Simulation summary

## V2O3(OH) (#11)
r2SCAN+U results
ρ_calc: 4.32 g/cc
formation energy with respect to competing phases: 26 meV/atom

## CaPt5Sb (R-3m)
r²SCAN results
ρ_calc: 14.77 g/cc
formation energy with respect to competing phases: 55 meV/atom
E_coh: 5.28 eV per atom
Fermi-level density of states: 0.70 per eV per atom

## SnB2O3F2 (P31m)
GGA-PBE results
ρ_calc: 4.19 g/cc
formation energy with respect to competing phases: -11 meV/atom
E_coh: 5.76 eV per atom

## K3NaMo2O8 (P-3m1)
r²SCAN results
ρ_calc: 3.22 g/cc
formation energy with respect to competing phases: 5 meV/atom
E_coh: 4.95 eV per atom

## Be3H4ClF (#1)
r²SCAN results
ρ_calc: 1.35 g/cc
formation energy with respect to competing phases: 32 meV/atom
E_coh: 3.43 eV per atom

## lithium metaborate (#36)
r²SCAN results
ρ_calc: 2.99 g/cc
E_coh: 5.86 eV per atom
measured: LiBO2 (P21/c): density 2.18 g/cm³

## ZrNI (P21/m)
DFT-LDA results
ρ_calc: 5.69 g/cc
measured: ZrNI (FeOCl type, Pmmn): density 5.31 g/cm³ (X-ray density, X-ray powder diffraction)

## V5Mn4Sn (#123)
r²SCAN results
ρ_calc: 6.78 g/cc
E_coh: 4.09 eV per atom
Fermi-level density of states: 0.571 per eV per atom

## LiCrSe2 (#62)
r²SCAN results
ρ_calc: 4.98 g/cc
E_coh: 3.61 eV per atom

## Cs3As7 (#11)
GGA-PBEsol results
ρ_calc: 4.06 g/cc

## 2H-silicon carbide
GGA-PBE results
ρ_calc: 3.17 g/cc
formation energy with respect to competing phases: -200 meV/atom
E_coh: 6.41 eV per atom
measured: density 3.2 g/cm³ (2H wurtzite, single crystal, X-ray density, X-ray diffraction); SiC (phase not stated): cohesive energy 6.34 eV per atom (bulk 3D crystal)

## KRhSe2 (#166)
GGA-PBE results
ρ_calc: 5.32 g/cc
E_coh: 3.68 eV per atom

## Lu2ScRhC4 (#12)
r²SCAN results
ρ_calc: 9.09 g/cc
formation energy with respect to competing phases: 36 meV/atom
E_coh: 6.62 eV per atom
Fermi-level density of states: 0.19 per eV per atom

## BaTaO2N (Pmma)
GGA-PBE results
ρ_calc: 8.57 g/cc
E_coh: 6.67 eV per atom

## CsKCoO3 (#40)
r2SCAN+U results
ρ_calc: 3.86 g/cc
formation energy with respect to competing phases: 28 meV/atom

## K2TlBiF6 (P21)
r2SCAN+rVV10 results
ρ_calc: 5.30 g/cc
formation energy with respect to competing phases: 41 meV/atom
E_coh: 3.85 eV per atom

## Mn3Nb6O11 (#164)
GGA-PBE results
ρ_calc: 6.05 g/cc
formation energy with respect to competing phases: 82 meV/atom
E_coh: 6.42 eV per atom

## CsRbO (#160)
r2SCAN+rVV10 results
ρ_calc: 4.41 g/cc
formation energy with respect to competing phases: 25 meV/atom
E_coh: 2.62 eV per atom

## Li3AuO3 (P42/mnm)
r²SCAN results
ρ_calc: 5.98 g/cc
formation energy with respect to competing phases: -22 meV/atom
E_coh: 3.89 eV per atom
measured: density 5.93 g/cm³ (powder, from unit cell)

## LuCo4Cd (#216)
r²SCAN results
ρ_calc: 10.20 g/cc
formation energy with respect to competing phases: 57 meV/atom
E_coh: 4.14 eV per atom
Fermi-level density of states: 0.97 per eV per atom

## Sr2UF8 (I4/mmm)
r2SCAN+U results
ρ_calc: 4.92 g/cc
formation energy with respect to competing phases: 57 meV/atom

## Y2NiSi3 (#20)
r²SCAN results
ρ_calc: 4.83 g/cc
formation energy with respect to competing phases: 15 meV/atom
E_coh: 5.37 eV per atom
Fermi-level density of states: 0.37 per eV per atom

## Ca2FeTiO6 (P21/c)
GGA-PBE results
ρ_calc: 4.30 g/cc
formation energy with respect to competing phases: 21 meV/atom
E_coh: 5.82 eV per atom
Fermi-level density of states: 0.38 per eV per atom

## LaCrReO6 (#216)
r²SCAN results
ρ_calc: 7.04 g/cc
formation energy with respect to competing phases: 85 meV/atom
E_coh: 6.02 eV per atom
Fermi-level density of states: 0.19 per eV per atom

## W2Be10C7 (#160)
r²SCAN results
ρ_calc: 6.35 g/cc
formation energy with respect to competing phases: 46 meV/atom
E_coh: 5.86 eV per atom
Fermi-level density of states: 0.11 per eV per atom

## MgAu2O4 (#88)
r2SCAN+rVV10 results
ρ_calc: 7.58 g/cc
E_coh: 3.72 eV per atom

## CdZnNCl (#62)
r²SCAN results
ρ_calc: 4.71 g/cc
formation energy with respect to competing phases: 76 meV/atom
E_coh: 2.66 eV per atom

## CsNaCl2 (#166)
r2SCAN+rVV10 results
ρ_calc: 3.13 g/cc
formation energy with respect to competing phases: 74 meV/atom
E_coh: 3.30 eV per atom

## Ni2AuSn2Sb2 (#166)
r²SCAN results
ρ_calc: 9.32 g/cc
formation energy with respect to competing phases: 60 meV/atom
E_coh: 3.61 eV per atom
Fermi-level density of states: 0.44 per eV per atom

## U2CP (#166)
r²SCAN results
ρ_calc: 11.22 g/cc
formation energy with respect to competing phases: 86 meV/atom
E_coh: 6.20 eV per atom
Fermi-level density of states: 0.47 per eV per atom

## Li3IrO4 (#12)
r²SCAN results
ρ_calc: 6.39 g/cc
formation energy with respect to competing phases: -18 meV/atom
E_coh: 4.56 eV per atom

## NaMnO2 (Pmmn)
r2SCAN+U results
ρ_calc: 4.21 g/cc
measured: density 4.2 g/cm³ (β)